Calculated properties

Within scalar-relativistic ωB97M-V, a neutral Zn atom interacting with a neutral Mo atom in vacuum (lowest state found, E(AB) − E(A) − E(B)) (remark: not checked against measurements) is found to have an energy relative to the separated atoms at R = 0.7 Å of 580.7 eV, an energy relative to the separated atoms at R = 0.8 Å of 339.7 eV, an energy relative to the separated atoms at R = 0.9 Å of 209.2 eV, an energy relative to the separated atoms at R = 1 Å of 133.1 eV, an energy relative to the separated atoms at R = 1.1 Å of 86.25 eV and an energy relative to the separated atoms at R = 1.2 Å of 56.41 eV.
Within dielectric-dependent range-separated hybrid r²SCAN, Bi_O defect in a free-standing BiOCl monolayer (remark: the same atoms are lower as another defect; such values missed their lab check) is found to have a (-1/+1) charge transition level above the VBM of 2.87 eV, a (-1/+1) charge transition level below the CBM of 2.06 eV and a vacuum-referenced (+1/-1) charge transition level of -5.93 eV.
Within PBEsol, La-doped wurtzite Al0.75Sc0.25N with La on 16.7% of cation sites ((0001) film, biaxial strain ε = -2%, one quasi-random cation arrangement in an Al28Sc12La8N48 cell) (remark: not checked against measurements) is found to have a clamped static relative permittivity perpendicular to the c axis of 13.66 and a static dielectric constant along c at fixed strain of 16.26.
Within rev-vdW-DF2, the surface reaction Al(CH3)2(ads) + RhCl(CO)2(ads) → Al(CH3)2Cl(ads) + Rh(CO)2(ads) on Rh(211) (remark: this method puts whole depositions too far uphill) is found to have a ΔEr (each adsorbed species calculated separately) of 0.04 eV.